Compound	Symmetry	System	Method	Remark	Result
orthorhombic Ca2Cu4AlGe3 (calcium copper aluminum germanide)	C222	Au_Cu defect (site 3 of 3), 1 in 12	AM05	-	density of states within about 0.4 eV of the Fermi energy 0.381 states/eV per atom
Ca3RuO6	R-3	-	HISS	-	calculated width of the largest electronic gap close to EF 1.065 eV; calculated E_gap (HOMO-LUMO) 0.052 eV; largest atomic spin magnetic moment 1.803 Bohr magnetons
orthorhombic Mo2Si3C5	Imm2	(010) facet, 22.9 Å film	MS1	-	density of states within about 0.2 eV of the Fermi energy 0.449 states/eV per atom
orthorhombic Al3Au2IrZrHf2	Amm2	-	HISS	-	density of states within about 0.4 eV of the Fermi energy 0.375 states/eV per atom
orthorhombic Ti3AlB4 (titanium aluminum boride)	Pmmm	neutral V_B defect (8-fold site), 32-atom cell, from the pure elements	DFT-r2SCAN	-	formation energy 2.96 eV
tetragonal VMoO5 (vanadium molybdenum oxide)	P4/n	Nb_Mo defect, 1 in 4	DFT-r2SCAN	-	density of states within about 0.4 eV of the Fermi energy 0.128 states/eV per atom; degree of spin polarisation around EF 97.64 %; cell spin magnetic moment 3 Bohr magnetons; largest atomic spin magnetic moment 0.542 Bohr magnetons
trigonal Ge2SSe	P3m1	Cl_S defect (site 1 of 3), 1 in 12	DFT (LDA)	doubtful: it includes the strain energy of another functional's geometry	substitutional energy 0.37 eV
tetragonal intermetallic V5Cr4Ni	P4/mmm	(110) facet, 4.1 Å film	HSEsol	-	density of states within about 0.2 eV of the Fermi energy 0.797 states/eV per atom